First-principles data

[HSE06] Mo4Al3 (Fmmm): formation energy from the elements = -0.11 eV atom⁻¹
[HSE06] Zr2Ti2S7Se (Cm), under 4 GPa: calculated E_g (direct) = 0.204 eV
[r2SCAN] CrNi2In (Pm-3m): density of electronic states g(E) within roughly 0.4 eV on either side of the Fermi level = 0.746 states/eV per atom, spin polarization near E_F = 9.08 %, maximum site-projected spin moment = 2.885 μ_B
[PBEsol] V2GaB (P63/mmc), at the lattice parameters of V2GaC: elastic constant C33 = 350.3 GPa, elastic constant C44 = 169.5 GPa, Poisson's ratio from the Hill-averaged bulk and shear moduli = 0.251, speed of sound (longitudinal, polycrystalline) = 7.596 km s⁻¹, polycrystalline transverse sound velocity = 4.381 km s⁻¹, Debye temperature derived from elastic moduli = 639.9 K
[rev-vdW-DF2] VMo3S7Te (P3m1): net magnetization = 0.05 Bohr magnetons per atom
[RPA@PBEsol] NiAs-type titanium monotelluride (remark: doubtful: it includes the strain energy of another functional's geometry): formation energy from the elements = -0.73 eV atom⁻¹
[PBEsol] Sc2GaF9 (P-3m1), -3.6% uniaxial strain along [0001] (remark: doubtful): electron band mass = 3.92 mₑ
[r2SCAN] Pd7Ge (Fm-3m), biaxially strained by -1.2% in the (001) plane: density of electronic states g(E) within roughly 0.2 eV on either side of the Fermi level = 1.215 states/eV per atom, energy relative to the unstrained structure = 1.652 meV atom⁻¹, mean in-plane stress (negative in compression) = -1.550 GPa
[GAM] Y6Ir4AgAu (I4/mmm): atomic volume = 22.0 Å³ per atom
[DD-RSH-CAM+SOC] Ca2ZrO2Se2 (I4/mmm): calculated energy gap = 3.30 eV
[r2SCAN] BeHg4Se5 (I-4), biaxially strained by -0.8% in the (100) plane: c-axis lattice parameter = 5.946 Å, calculated density = 7.595 g/cc, mean nearest-neighbour distance = 2.455 Å, shortest Be nearest-neighbour distance = 2.249 Å, longest Be bond length in the first coordination shell = 2.253 Å, ε_⊥ (normal to the (100) plane) = 1.017 %
[SevenNet-0 (machine-learned potential)] Na2ThSb2 (P-3m1), +1.5% shear strain between [1-100] and [11-20]: energy relative to the unstrained structure = 0.287 meV atom⁻¹, shear stress component = 0.192 GPa
[PBEsol+DMFT] Ni3GeSe4 (Amm2): calculated energy gap = 0.00 eV
[SevenNet-0 (machine-learned potential)] MgIrF6 (R-3): compression modulus = 24 GPa
[MS2] WMoPt2 (P4/mmm): density of electronic states g(E) within roughly 0.2 eV on either side of the Fermi level = 0.740 states/eV per atom, average Fermi velocity = 4.546 10⁵ m/s
[r2SCAN] corundum-type indium oxide, -4.5% [1-100] uniaxial strain: energy relative to the unstrained structure = 16.88 meV atom⁻¹, uniaxial stress σ (positive in tension) = -9.096 GPa
[PBEsol+D3] SiBr4 (C2/c), at 8 GPa: calculated E_g (direct) = 3.571 eV
[HSE06] La3AsS3 (P21/m), +0.8% uniaxial strain along [001]: calculated E_g (direct) = 0.826 eV, energy relative to the unstrained structure = 0.434 meV atom⁻¹, uniaxial stress σ (positive in tension) = 0.599 GPa
[MS-PBEl] Nb3TaCo4 (P4/mmm): net magnetization = 0.92 Bohr magnetons per atom
[r²SCAN+D3(BJ)] AlAsSiS (P3m1): formation energy from the elements = -0.58 eV atom⁻¹
[LDA] CeAu2Sn2 (I4/mmm): formation energy from the elements = -0.46 eV atom⁻¹
[PET-OMat-S (machine-learned potential)] Ir5GaAl4 (P4/mmm), at the lattice parameters of Co5GaAl4: elastic constant C44 = 233.6 GPa, Poisson's ratio from the Hill-averaged bulk and shear moduli = 0.322, speed of sound (longitudinal, polycrystalline) = 6.744 km s⁻¹, polycrystalline transverse sound velocity = 3.453 km s⁻¹, Debye temperature derived from elastic moduli = 507.8 K
[SevenNet-0 (machine-learned potential)] Ni5B2 (Cmmm): lowest zone-center optical phonon frequency (negative if imaginary) = 121.4 cm-1
[HSE06] V2RhPd (P4/mmm): calculated energy gap = 0.00 eV
[HSE06] Cu3Co4Ru (Cm): calculated energy gap = 0.00 eV
[PET-OMat-S (machine-learned potential)] Nb6MnIn (Pm-3): VRH shear modulus G = 47.71 GPa, Hill-averaged Young's modulus = 131.5 GPa, elastic constant C11 = 323.0 GPa, elastic constant C12 = 107.8 GPa, elastic constant C44 = 25.70 GPa, Poisson's ratio from the Hill-averaged bulk and shear moduli = 0.378
[PBEsol] Sr3Rh7Cu2 (R-3m) (remark: without LO-TO splitting): maximum zone-center phonon frequency (no LO-TO splitting) = 272 cm-1
[rev-vdW-DF2] SbInSeTe2 (R3m): atomic volume = 30.1 Å³ per atom
[PET-MAD-S 1.6 (machine-learned potential)] CdAlCl5 (Immm): lowest zone-center optical phonon frequency (negative if imaginary) = -73.75 cm-1
[MN12-SX] Pb2Hf7O16 (R-3), +5.4% shear, axes [1-100] and [0001]: calculated energy gap = 4.42 eV
[OFR2] TaSi2 (tantalum disilicide) (Cmcm), at the lattice parameters of ZrSi2: density of electronic states g(E) within roughly 0.2 eV on either side of the Fermi level = 0.435 states/eV per atom
[PBEsol] SrPdP2O6 (R3) (remark: doubtful): low-frequency dielectric constant = 6.8